Q: What does rev-vdW-DF2 give for the band of the antisymmetric deformation of CH3 bonded to Al and Mo (mixed with the antisymmetric deformation of CH3 bonded to Al; the higher in wavenumber of 2 such; one mode per cell) at the reacting site after the step AlMe3 → AlMe2* + Me* on uncovered (110) face of molybdenum (A_cell = 1.1 nm²) (remark: not checked against measurements; the product may have lower forms)?
A: The IR intensity per cell with the field normal to the surface is 1.1 km/mol.

Task: estimate the r2SCAN with a full core hole result for an O atom (neighbours Zn at 1.84 Å (which has 3 O), Zn at 1.98 Å (4 O), Zn at 2.00 Å (4 O), Zn at 2.02 Å (4 O); 3.3 Å from the defect) at an O vacancy (charge +2; the missing O was bonded to 4 Zn; nearest metals Zn at 2.4 Å, Zn at 2.5 Å, Zn at 2.7 Å, Zn at 2.8 Å and Zn at 3.2 Å) in amorphous gallium-zinc oxide (1:2 Ga:Zn) (spectrum broadened by 1 eV, photon energies calibrated using the experimental ZnO peak) (remark: such values missed their lab check; a learned potential made the glass).
Answer: oxygen K-edge photoabsorption onset (defined by σ reaching 0.25 Mb) 531.88 eV, center of gravity of the O K-edge absorption from 528 to 548 eV 538.87 eV, position of the 1st of 3 absorption peaks at the O K edge 533.6 eV, hν at the 2nd of 3 O K-edge absorption maxima 536.2 eV and hν at O K-edge XAS peak 3 of 3 544.9 eV

Task: estimate the DFT-r2SCAN result for P diffusion along the coincidence interface between Rh (111) and the Al-terminated (0001) face of α-Al2O3 (coincidence-site match of 3:1 surface cells, θ = 30°, Al2O3 strain -2.2%, -2.2%) (remark: this method missed its lab check; an idealized interface; the cell's two interfaces act on each other across the thin layer).
Answer: energy difference between substitutional P and the most stable state of P there 0.00 eV, energy difference between the substitutional P–vacancy pair on Rh sites and the most stable state of P there 0.66 eV and energy penalty for P as an interstitial or interstitialcy relative to its most stable state there 1.00 eV

Task: estimate the r2SCAN molecular dynamics result for the recoil ejection of HfBr from the surface of hydroxylated monoclinic HfO2(001), with 7.6 bridging OH per nm², then modified (OH replaced by Br: 5.7 per nm²) (collective outward-normal kick to HfBr including bridging ligands, 4 Hf-O, 1 Hf-Br and 1 Br-Hf surface bonds, Hf 2.67 Å below the highest atom, 1.06 nm² cell, 0 K) (remark: not checked against measurements; may be off, as the trajectory didn't conserve energy well).
Answer: estimated outward kinetic energy E_k retained by HfBr2O after ejection by a recoil of 15.82 eV 0.74 eV

Q: What does DFT-PBEsol give for the band of the bend of OH bonded to Si (mixed with the Si-O stretch of OH bonded to Si; motion of the slab's own bonds; the higher in wavenumber of 2 such; one mode per cell) at the reacting site after the step O-H* + HfCl4 → O-HfCl3* + HCl on amorphous SiO2 with 4.1 OH per nm² (1.5 nm² cell) (remark: not checked against measurements; one small patch, and a learned potential made the glass; the product may have lower forms; rough, from few k-points)?
A: The integrated IR absorption intensity per cell, summed over both in-plane polarisations is 280 km/mol.

Task: estimate the r2SCAN+rVV10//rev-vdW-DF2 result for Al(N(CH3)2)3 adsorbed on Al-terminated θ-CuAl2(001) precovered with 15.9 Al per nm² (lateral cell area: 1.83 nm²) (remark: the same calculation in rev-vdW-DF2 missed its lab check on clean surfaces; an adsorbed state may be short-lived).
Answer: adsorption energy (negative values indicate binding) -2.84 eV and change in adsorption energy relative to the clean surface (positive = weaker binding) 0.08 eV

Task: estimate the HSE06 on r2SCAN geometries result for a Zn atom (bonded to 4 O; 3.24 Å from the defect) at an O vacancy (charge +2; the missing O was bonded to 1 Ga and 2 Zn; nearest metals Ga at 2.4 Å, Zn at 2.7 Å, Zn at 2.7 Å, Zn at 2.7 Å and Zn at 2.8 Å) in amorphous gallium-zinc oxide (1:5 Ga:Zn) (remark: such values missed their lab check; a learned potential made the glass).
Answer: QCC C_Q for Zn-67 -9.9 MHz

Task: estimate the G0W0@ωB97X-D3(BJ)//ωB97X-D3(BJ) result for gaseous TaHF2 (name: difluorohydridotantalum) (remark: not checked against measurements; a ground state's spin is unsure).
Answer: vertical ionization energy from occupied level 1 (counted from the HOMO, degenerate levels as one) 8.1 eV, vertical ionization energy from occupied level 2 (counted from the HOMO, degenerate levels as one) 8.7 eV, vertical ionization energy from occupied level 3 (counted from the HOMO, degenerate levels as one) 11.6 eV, vertical ionization energy from occupied level 4 (counted from the HOMO, degenerate levels as one) 12.0 eV, vertical ionization energy from occupied level 5 (counted from the HOMO, degenerate levels as one) 15.4 eV and vertical ionization energy from occupied level 6 (counted from the HOMO, degenerate levels as one) 16.0 eV

Q: What does HSE06-D3(BJ)//r2SCAN+rVV10 give for the etch step *Zn + *OH + HF(g) + HF(g) → *Zn-F + HF(g) + H2O(g) (HF turning OH into H2O, with a second HF as the proton's relay) on wurtzite ZnO(0001) carrying 5.6 bridging OH groups per nm² (1.08 nm² slab model) (remark: not checked against measurements; a higher saddle may lie on the way; the polar slab has an unscreened field; the product is barely a minimum; the saddle covers only a later part of the step; the saddle covers only part of the step)?
A: The activation energy of the reverse reaction starting from the adsorbed products is 0.02 eV.

Task: estimate the r2SCAN on HSE06 geometries result for Sr on La's site next to Y on La's site in hexagonal La2O3 in P-3m1 (charge 0, spin 1/2, about C1 symmetry, nucleus: O with 1 Y at 2.42 Å, 1 O at 2.49 Å, 3 La at 2.66 to 2.93 Å and 1 Sr at 2.72 Å, with the most spin) (remark: a lower, rearranged state exists; in a test radical the isotropic part was over 25% off the all-electron value).
Answer: isotropic hyperfine parameter a for ¹⁷O -74.9 MHz and anisotropic ¹⁷O hyperfine coupling constant b (A∥ = a + 2b) -81.9 MHz

Task: estimate the rev-vdW-DF2 result for CH3CH(CH3)OH adsorbed on Ru(0001) precovered with 1.3 dmbd per nm² (1.59 nm² cell, dmbd: 2,3-dimethylbutadiene) (remark: this method missed its lab check on clean surfaces; the clean surface's cell may differ in width).
Answer: change in adsorption energy relative to the clean surface (positive = weaker binding) 0.10 eV

Task: estimate the RPBE//r2SCAN+rVV10 result for the reaction AsH2C(CH3)3(g) → AsHC(CH3)3* + H* (dissociative adsorption) at two atoms of one trimer (bare As and bare As) on clean InAs(111)B-2×2 (1.92 nm² cell) (remark: r2SCAN+rVV10 missed its lab check on barriers).
Answer: E_a (relative to the adsorbed state) 1.72 eV, TS energy vs. separated reactants 1.97 eV, reverse barrier height E_b,rev 1.29 eV and overall energy barrier (largest rise from any state to a later one) 1.97 eV

Task: estimate the LC-ωPBE-D3(BJ)/SMD//B3LYP-D4 result for the Ti–N hydrolysis step in wet etching of surface-oxidized titanium nitride by aqueous acid (H3O⁺ on the Ti(OH)3-NHTi(OH)3 cluster) (microsolvated by 3 additional H2O, c(etchant) = 1 mol/L, bond hydrolysis) (remark: this method missed its lab check; the change with temperature is unreliable; rough, as its top isn't a saddle; the metal has fewer neighbors than in many solids, so may react far more easily than its film; the metal may hold too few waters; ωB97M-V's barriers on metals are below measured ones; forms with a further bridge, which can be much lower, were left out).
Answer: log₁₀(k_TST/s⁻¹) per bond (80 °C, [etchant] = 1 M) 8.5 and log₁₀(k_TST/s⁻¹) per bond (160 °C, [etchant] = 1 M) 9.4

Q: What does DFT-r2SCAN give for an O atom (bonded to 2 Ga and 1 Zn; 2.59 Å from the defect) at interstitial H (charge -1; as H on metal; nearest metals Ga at 1.6 Å, Ga at 2.3 Å, Ga at 2.8 Å, Ga at 2.9 Å and Zn at 3.0 Å) in amorphous gallium-zinc oxide (5:1 Ga:Zn) (remark: not checked against measurements; a learned potential made the glass; usually not the lowest form at this charge; without the cell's charged background, about 0.2 eV higher per unit of positive charge; with the core hole its sign may differ)?
A: The initial-state O 1s core-level binding energy shift relative to the O average in the defect-free film is -0.26 eV and the change in the atom's initial-state O 1s binding energy on introducing the defect is -0.52 eV.

Task: estimate the r2SCAN+rVV10 on rescaled rev-vdW-DF2 geometries result for subsurface interstitial N under the W(100) surface (1.2 N atoms/nm², most stable site 2.15 to 4.3 Å deep) (remark: the same calculation in rev-vdW-DF2 missed its lab check on pure metals).
Answer: E_abs = E(host + N) − E(host) − [E(NH3, gas) − 3/2 E(H2, gas)] 1.98 eV and energy relative to adsorbed N 3.14 eV

Q: What does rev-vdW-DF2 give for an ordered monolayer of the amine C8H19N (R-NH2 → RNH2*, R = octyl) on clean Re(0001) single-crystal surface (molecular coverage 3.81 nm⁻², 1 per periodic cell)?
A: The total number of gauche linkages in the tails is 0 per cell, the mean number of adsorbate–substrate bonds is 1 per molecule and the N(molecule)–Re(surface) bond length is 2.31 Å.

Task: estimate the PW6B95-D3(BJ)//ωB97X-D3(BJ) result for the reactant complex of the gas-phase protolysis Pt(CH3)CpF2 + HF → PtCpF3 + CH4 (singlet spin state) (remark: not checked against measurements).
Answer: ΔH(298 K) relative to separated reactants -63.6 kJ/mol

Q: What does HISS give for a defect pair of an As vacancy and interstitial H (V_{As}–H_{i}) in ZB gallium monoarsenide (net magnetization 1 μB (q = -1), 0 μB (q = -2)) (remark: one charge is never the lowest (negative U); the same atoms are lower as another defect; one vibration describes it poorly; from an extrapolated curve; such values missed their lab check)?
A: The electron–phonon coupling strength (Huang–Rhys factor) in charge state -1, from the geometry of charge state -2 is 55.

Q: What does DFT-r2SCAN give for Ag grain-boundary diffusion in the Σ = 11 (113)[1-10] symmetric tilt GB of FCC Cu (remark: this method missed its lab check)?
A: The activation energy Q for diffusion parallel to [1-10], incl. any defect formation is 1.35 eV, the activation energy Q for diffusion parallel to [33-2], incl. any defect formation is 1.73 eV, the activation energy difference relative to bulk diffusion, along the easiest direction is -0.45 eV and the Q_gb,min − Q_bulk + E_seg is -0.70 eV.

Q: What does HISS give for Fe on Ge's site in rutile GeO2 in P42/mnm (net spin 2 μB at charge 0 and 3 μB at charge -1, in a metastable form at charge -1) (remark: a lower electronic state was found)?
A: The generalized coordinate change ΔQ, charge states 0/-1 is 1.31 amu^½ Å and the ΔR_max between charge states 0 and -1 is 0.14 Å.

Task: estimate the DFT-PBEsol result for a 6-atom Ru cluster on fluorinated α-Al2O3(0001), with 15.3 bridging F per nm² (lowest form found, unreacted with the surface) (remark: the same calculation in r2SCAN+rVV10 missed its lab check).
Answer: E_b = [n E_adatom/slab − E_cluster/slab − (n − 1) E_slab]/n 4.30 eV, detachment energy of one atom to an isolated adatom 5.79 eV, energy per atom above the bulk-metal reference 3.45 eV, mean adsorption energy per atom relative to free atoms (positive = exothermic) 4.31 eV, E_4 + E_2 − E_N (adsorbed clusters, N the total number of atoms) 6.74 eV and E_3 + E_3 − E_N (adsorbed clusters, N the total number of atoms) 7.76 eV

Q: What does LAK on r2SCAN geometries give for a Zn atom (bonded to 4 O; 3.44 Å from the defect) at an O vacancy holding one H (charge -1; as H on metal; the missing O was bonded to 1 In, 1 Ga and 2 Zn; nearest metals In at 2.0 Å, Zn at 2.0 Å, Zn at 2.1 Å, Ga at 2.2 Å and Zn at 3.4 Å) in amorphous 1:1:2 indium-gallium-zinc oxide (remark: such values missed their lab check; a learned potential made the glass; metals trap two of the electrons, and in HSE06 such forms are almost never as stable as charge +1)?
A: The QCC C_Q for Zn-67 is -21.1 MHz.

Q: What does rev-vdW-DF2//r2SCAN+rVV10 give for the removal of one surface atom as Au(g) on Cl adsorbed on clean Au(100), coverage 0.7 nm⁻² (A = 1.34 nm² per surface cell) (remark: not checked against measurements; an upper bound)?
A: The removal energy at the easiest site found, with any ligands taken from the surface is 3.78 eV.

Q: What does binary-encounter-Bethe (BEB) theory on Hartree-Fock orbitals with an ωB97M-V threshold give for gaseous Nb(O)Et3 (name: triethyloxoniobium) (remark: not checked against measurements)?
A: The maximum total electron ionization cross section σ_max is 22.7 Å² and the electron energy at which the ionization cross section peaks is 76 eV.